Simulation summary

The reaction Mo(MeCp)(CO)2(NO) → Mo(MeCp)(CO)(NO)* + CO* (Mo(MeCp)(CO)2(NO) = dicarbonyl(methylcyclopentadienyl)(nitrosyl)molybdenum) at a full inhibitor layer of butanethiol (bound by BuSH → C4H9* + S* + ½ H2; 2.7 per nm²) on bare W(110) (1.48 nm² cell, gas at 10 Pa) was studied in transition-state theory on rev-vdW-DF2//r²SCAN+rVV10 (remark: not checked against measurements; from a constrained structure, not a true saddle; other bonds change too; the inhibitors move aside, over an unknown barrier; the top may be a constrained point on the way into the layer; with estimated vibrations), where its lg(r_net / s⁻¹) per site, competing pathways excluded, T = 150 °C equals -10.0, its lg(r_net / s⁻¹) per site, competing pathways excluded, T = 250 °C equals -9.0 and its lg(r_net / s⁻¹) per site, competing pathways excluded, T = 350 °C equals -8.3.
The reaction MoCl5 → MoCl4* + Cl* at a full inhibitor layer of pyridine (bound by pyridine → pyridine*; 2.5 per nm²) on Ru(0001) (clean surface) (surface cell area 1.57 nm², p = 10 Pa) was studied in transition-state theory on optB88-vdW//r²SCAN+rVV10 (remark: not checked against measurements; includes a rearrangement of the surface; the inhibitors move aside, over an unknown barrier; with estimated vibrations), where its lg(r_net / s⁻¹) per site, competing pathways excluded, T = 250 °C equals 4.1, its lg(r_net / s⁻¹) per site, competing pathways excluded, T = 400 °C equals 4.1 and its lg(r_net / s⁻¹) per site, competing pathways excluded, T = 550 °C equals 4.0.
Within transition-state theory on optB88-vdW//r²SCAN+rVV10, the reaction MoF6 → MoF5* + F* at a full inhibitor layer of 3-hexyne (bound by hexyne → C6H9* + ½ H2; 2.8 per nm²), less one molecule per cell, on clean TiN(100) (surface cell area 1.78 nm², p = 10 Pa) (remark: not checked against measurements; an unconfirmed saddle; its electronic state is in doubt; with estimated vibrations) is found to have a lg(r_net / s⁻¹) per site, competing pathways excluded, T = 250 °C of 4.2, a lg(r_net / s⁻¹) per site, competing pathways excluded, T = 400 °C of 4.1 and a lg(r_net / s⁻¹) per site, competing pathways excluded, T = 550 °C of 4.1.
Within transition-state theory on optB88-vdW//r²SCAN+rVV10, the reaction HfCl4 → HfCl3* + Cl* at a full inhibitor layer of ethanol (bound by EtOH + OH* → C2H5O* + H2O; 5.6 per nm²), less one molecule per cell, on Cu native-oxide surrogate, Cu₂O(100) with 5.6 bridging OH per square nanometer (surface cell area 1.43 nm², p = 10 Pa) (remark: not checked against measurements; a higher saddle may lie on the way; a product has no bond to the surface, and might desorb; the product can fall back, so it assumes a further step that takes 1 s; with estimated vibrations) is found to have a lg(r_net / s⁻¹) per site, competing pathways excluded, T = 150 °C of 4.2, a lg(r_net / s⁻¹) per site, competing pathways excluded, T = 250 °C of 2.7 and a lg(r_net / s⁻¹) per site, competing pathways excluded, T = 350 °C of 0.3.